Compound & Space group & Case & experiment & Method & Result \\
\hline
ScAgGa & Imm2, no. 44 & - & - & DFT-PBEsol & density of states within about 0.4 eV of the Fermi level 0.586 states/eV per atom; shear modulus (Hill average) 48.42 GPa; Young's modulus (Hill average) 124.3 GPa; Poisson's ratio (Hill average) 0.283; longitudinal speed of sound in a polycrystal 4.836 km/s; transverse speed of sound in a polycrystal 2.660 km/s \\
Ga$_3$Al$_4$P$_3$As$_4$ & R3m, no. 160 & - & - & DFT-r2SCAN & hole mass (harmonic mean over directions) 0.266 m_e \\
MgCN$_2$ & R$\bar{3}$m, no. 166 & -3% strain applied along the [11$\bar{2}$0] axis & - & PET-MAD-S 1.6 (machine-learned potential) & mean lattice thermal conductivity at 300 K 25.89 W/(m K); lattice thermal conductivity across the c axis at 300 K 25.11 W/(m K); lattice thermal conductivity along the c axis at 300 K 27.45 W/(m K); mean lattice thermal conductivity at 300 K with a single isotope of each element 26.81 W/(m K) \\
SrSnO3 & Cmcm & - & SrSnO3 (perovskite, Pnma): optical gap = 4.06 eV & DFT-HSE06 & theoretical band gap 4.13 eV \\
CaLa$_2$InO & P4/mmm, no. 123 & - & - & DFT-PBEsol & density of states within about 0.4 eV of the Fermi level 0.569 states/eV per atom \\
AgIn & Cmcm, no. 63 & - & - & DFT-r2SCAN & density 8.815 g/cm³; mean distance to the nearest neighbour 2.848 Å; lattice constant a 3.439 Å; lattice constant b 10.76 Å; lattice constant c 4.536 Å; mean distance from the In site to its 7 nearest neighbours 2.972 Å \\
CaRuSi$_2$ & P4/mmm, no. 123 & - & - & SOGGA11 & bulk modulus 92 GPa \\
ordered Si$_{0.5}$Ge$_{0.5}$ & Pmm2, no. 25 & - & - & DFT-PBEsol & lowest optical phonon at the zone centre (negative if imaginary) 92.30 cm⁻¹; mean lattice thermal conductivity at 300 K 52.79 W/(m K); mean lattice thermal conductivity at 300 K with a single isotope of each element 60.28 W/(m K) \\